{"compound": "RuCoAl₂(110) slab", "space_group": "P4/mmm", "system": "4.1 Å slab", "method": "PBEsol", "mean nearest-neighbour distance [Å]": 2.437, "z_max − z_min of the slab's atomic positions [Å]": 2.265, "closest atom–atom distance [Å]": 2.414}